DFT results

Q: What does HSE06 give for the (100) orthorhombic CuMgCa surface (space group Pbcm) (11.4 Å thin film) (remark: doubtful)?
A: The electronic DOS in a window of about ±0.2 eV centered on the Fermi energy is 0.438 states/eV per atom.

Task: estimate the BLYP result for the (112̄0) rhombohedral GaV₂C surface (space group R3̄m) (4.4 Å thin film).
Answer: electronic DOS in a window of about ±0.2 eV centered on the Fermi energy 0.518 states/eV per atom